DFT results

r2SCAN+rVV10 gives Cd2ZnSe2S (Cmc21) a max. phonon frequency of 322 cm^-1, a frequency of the uppermost LO branch as q → 0 of 322 cm^-1, an average phonon frequency of 152 cm^-1, a Debye characteristic temperature from the first moment of the phonon spectrum of 291 K, a width of the widest forbidden frequency range between phonon bands of 38 cm^-1 and a zero-point energy correction of 28.2 meV/atom. r2SCAN+rVV10 predicts that ordered HgTe0.8S0.2 (R3m) (remark: may be too low, without LO-TO splitting) has a max. phonon frequency of 247 cm^-1. DFT-r2SCAN gives Cs2S2O6 (P6_3mc) a max. phonon frequency of 1270 cm^-1, a frequency of the uppermost LO branch as q → 0 of 1270 cm^-1, an average phonon frequency of 418 cm^-1, a Debye characteristic temperature from the first moment of the phonon spectrum of 801 K, a width of the widest forbidden frequency range between phonon bands of 288 cm^-1 and a zero-point energy correction of 77.7 meV/atom. Experimentally, it has a Debye temperature of 180.2 K (hexagonal, 293 K, from elastic constants, Hill average of room-temperature constants). DFT-r2SCAN gives ordered ZnSn0.5Si0.5As2 (I-4) a max. phonon frequency of 392 cm^-1, a frequency of the uppermost LO branch as q → 0 of 384 cm^-1, an average phonon frequency of 185 cm^-1, a Debye characteristic temperature from the first moment of the phonon spectrum of 355 K, a width of the widest forbidden frequency range between phonon bands of 108 cm^-1 and a zero-point energy correction of 34.4 meV/atom. DFT-r2SCAN predicts that Ca2CuO2F2 (I4/mmm) (remark: may be too low, without LO-TO splitting) has a max. phonon frequency of 603 cm^-1. DFT-r2SCAN predicts that KSCN (Pbcm) has a max. phonon frequency of 2099 cm^-1, a frequency of the uppermost LO branch as q → 0 of 2099 cm^-1, an average phonon frequency of 396 cm^-1, a Debye characteristic temperature from the first moment of the phonon spectrum of 760 K, a width of the widest forbidden frequency range between phonon bands of 1279 cm^-1 and a zero-point energy correction of 73.6 meV/atom. r2SCAN+U predicts that BaMnAsO6 (P312) (remark: may be too low, without LO-TO splitting) has a max. phonon frequency of 702 cm^-1. r2SCAN+rVV10 gives ordered BaAgSb0.5P0.5 (P-6m2) (remark: may be too low, without LO-TO splitting) a max. phonon frequency of 228 cm^-1. DFT-r2SCAN predicts that Zn2AlCr3Se8 (zinc aluminum chromium selenide) (R-3m) has a max. phonon frequency of 350 cm^-1, a frequency of the uppermost LO branch as q → 0 of 345 cm^-1, an average phonon frequency of 181 cm^-1, a Debye characteristic temperature from the first moment of the phonon spectrum of 347 K, a width of the widest forbidden frequency range between phonon bands of 0 cm^-1 and a zero-point energy correction of 33.7 meV/atom. DFT-r2SCAN predicts that inverse Heusler Fe2CoGe has a max. phonon frequency of 302 cm^-1, an average phonon frequency of 208 cm^-1, a Debye characteristic temperature from the first moment of the phonon spectrum of 399 K, a width of the widest forbidden frequency range between phonon bands of 0 cm^-1, a zero-point energy correction of 38.7 meV/atom and a specific heat at constant volume at 298 K of 0.375 J g⁻¹ K⁻¹. DFT-r2SCAN gives ZnAlON (Pca2_1) a max. phonon frequency of 936 cm^-1, a frequency of the uppermost LO branch as q → 0 of 936 cm^-1, an average phonon frequency of 423 cm^-1, a Debye characteristic temperature from the first moment of the phonon spectrum of 811 K, a width of the widest forbidden frequency range between phonon bands of 62 cm^-1 and a zero-point energy correction of 78.6 meV/atom. r2SCAN+U gives Bi2FeO6 (bismuth iron oxide) (P321) (remark: has imaginary modes; may be too low, without LO-TO splitting) a max. phonon frequency of 599 cm^-1. DFT-r2SCAN predicts that Sr3EuRhO6 (strontium europium rhodium oxide) (R-3c) has a max. phonon frequency of 578 cm^-1, a frequency of the uppermost LO branch as q → 0 of 572 cm^-1, an average phonon frequency of 278 cm^-1, a Debye characteristic temperature from the first moment of the phonon spectrum of 533 K, a width of the widest forbidden frequency range between phonon bands of 13 cm^-1 and a zero-point energy correction of 51.7 meV/atom. DFT-r2SCAN gives KOH (P2_1/c) a max. phonon frequency of 3596 cm^-1, a frequency of the uppermost LO branch as q → 0 of 3596 cm^-1, an average phonon frequency of 692 cm^-1, a Debye characteristic temperature from the first moment of the phonon spectrum of 1328 K, a width of the widest forbidden frequency range between phonon bands of 2494 cm^-1 and a zero-point energy correction of 128.7 meV/atom. r2SCAN+rVV10 predicts that orthorhombic SiP (Cmc2_1) has a max. phonon frequency of 553 cm^-1, an average phonon frequency of 324 cm^-1, a Debye characteristic temperature from the first moment of the phonon spectrum of 621 K, a width of the widest forbidden frequency range between phonon bands of 23 cm^-1, a zero-point energy correction of 60.2 meV/atom and a specific heat at constant volume at 298 K of 0.676 J g⁻¹ K⁻¹. r2SCAN+rVV10 predicts that DySI (Pmmn) has a max. phonon frequency of 341 cm^-1, a frequency of the uppermost LO branch as q → 0 of 337 cm^-1, an average phonon frequency of 141 cm^-1, a Debye characteristic temperature from the first moment of the phonon spectrum of 271 K, a width of the widest forbidden frequency range between phonon bands of 39 cm^-1 and a zero-point energy correction of 26.3 meV/atom. DFT-r2SCAN predicts that La(CN2)Cl (P21/m) has a max. phonon frequency of 2179 cm^-1, a frequency of the uppermost LO branch as q → 0 of 2177 cm^-1, an average phonon frequency of 458 cm^-1, a Debye characteristic temperature from the first moment of the phonon spectrum of 878 K, a width of the widest forbidden frequency range between phonon bands of 715 cm^-1 and a zero-point energy correction of 85.1 meV/atom. DFT-r2SCAN predicts that Nb2O3 (niobium oxide) (C2/c) (remark: may be too low, without LO-TO splitting) has a max. phonon frequency of 619 cm^-1. r2SCAN+U+rVV10 predicts that CrOCl (Pmmn) has a max. phonon frequency of 689 cm^-1, a frequency of the uppermost LO branch as q → 0 of 660 cm^-1, an average phonon frequency of 335 cm^-1, a Debye characteristic temperature from the first moment of the phonon spectrum of 644 K, a width of the widest forbidden frequency range between phonon bands of 0 cm^-1 and a zero-point energy correction of 62.4 meV/atom. r2SCAN+rVV10 gives half-Heusler NdPdBi (remark: may be too low, without LO-TO splitting) a max. phonon frequency of 147 cm^-1. r2SCAN+rVV10 gives Sr2AuBi (Fm-3m) a max. phonon frequency of 151 cm^-1, a frequency of the uppermost LO branch as q → 0 of 123 cm^-1, an average phonon frequency of 76 cm^-1, a Debye characteristic temperature from the first moment of the phonon spectrum of 145 K, a width of the widest forbidden frequency range between phonon bands of 0 cm^-1 and a zero-point energy correction of 14.0 meV/atom. r2SCAN+U predicts that K2MnCl6 (potassium manganese chloride) (Fm-3m) has a max. phonon frequency of 373 cm^-1, a frequency of the uppermost LO branch as q → 0 of 366 cm^-1, an average phonon frequency of 153 cm^-1, a Debye characteristic temperature from the first moment of the phonon spectrum of 294 K, a width of the widest forbidden frequency range between phonon bands of 41 cm^-1 and a zero-point energy correction of 28.5 meV/atom. r2SCAN+rVV10 gives orthorhombic PdS2 (remark: may be too low, without LO-TO splitting) a max. phonon frequency of 479 cm^-1. r2SCAN+rVV10 gives Ge3Te2Se (P-3m1) (remark: has imaginary modes; may be too low, without LO-TO splitting) a max. phonon frequency of 190 cm^-1. DFT-r2SCAN predicts that CaCuO2 (P4/mmm) (remark: may be too low, without LO-TO splitting) has a max. phonon frequency of 632 cm^-1. DFT-r2SCAN predicts that the Ta-Ru-Pt-Sn compound Ta2RuPtSn2 (I-42d) has a max. phonon frequency of 268 cm^-1, a frequency of the uppermost LO branch as q → 0 of 268 cm^-1, an average phonon frequency of 156 cm^-1, a Debye characteristic temperature from the first moment of the phonon spectrum of 300 K, a width of the widest forbidden frequency range between phonon bands of 17 cm^-1 and a zero-point energy correction of 29.1 meV/atom. r2SCAN+rVV10 predicts that Rb2Pb3I8 (rubidium lead iodide) (C2/m) has a max. phonon frequency of 125 cm^-1, a frequency of the uppermost LO branch as q → 0 of 125 cm^-1, an average phonon frequency of 61 cm^-1, a Debye characteristic temperature from the first moment of the phonon spectrum of 118 K, a width of the widest forbidden frequency range between phonon bands of 0 cm^-1 and a zero-point energy correction of 11.4 meV/atom. DFT-r2SCAN predicts that ZrNiP2 (zirconium nickel phosphide) (P4/nmm) has a max. phonon frequency of 375 cm^-1, an average phonon frequency of 232 cm^-1, a Debye characteristic temperature from the first moment of the phonon spectrum of 444 K, a width of the widest forbidden frequency range between phonon bands of 13 cm^-1, a zero-point energy correction of 43.1 meV/atom and a specific heat at constant volume at 298 K of 0.420 J g⁻¹ K⁻¹. r2SCAN+U gives Cs2LiMnO4 (cesium lithium manganese oxide) (Cmc2_1) a max. phonon frequency of 852 cm^-1, a frequency of the uppermost LO branch as q → 0 of 848 cm^-1, an average phonon frequency of 305 cm^-1, a Debye characteristic temperature from the first moment of the phonon spectrum of 586 K, a width of the widest forbidden frequency range between phonon bands of 224 cm^-1 and a zero-point energy correction of 56.8 meV/atom. r2SCAN+rVV10 gives Ge3TeSe2 (P3m1) a max. phonon frequency of 204 cm^-1, an average phonon frequency of 113 cm^-1, a Debye characteristic temperature from the first moment of the phonon spectrum of 218 K, a width of the widest forbidden frequency range between phonon bands of 0 cm^-1, a zero-point energy correction of 21.1 meV/atom and a specific heat at constant volume at 298 K of 0.289 J g⁻¹ K⁻¹. r2SCAN+rVV10 predicts that anti-CdCl2-type Y2C has a max. phonon frequency of 512 cm^-1, an average phonon frequency of 233 cm^-1, a Debye characteristic temperature from the first moment of the phonon spectrum of 447 K, a width of the widest forbidden frequency range between phonon bands of 108 cm^-1, a zero-point energy correction of 43.3 meV/atom and a specific heat at constant volume at 298 K of 0.348 J g⁻¹ K⁻¹. r2SCAN+rVV10 predicts that Sr2GeSe2S2 (Ama2) has a max. phonon frequency of 392 cm^-1, a frequency of the uppermost LO branch as q → 0 of 392 cm^-1, an average phonon frequency of 165 cm^-1, a Debye characteristic temperature from the first moment of the phonon spectrum of 317 K, a width of the widest forbidden frequency range between phonon bands of 60 cm^-1 and a zero-point energy correction of 30.8 meV/atom.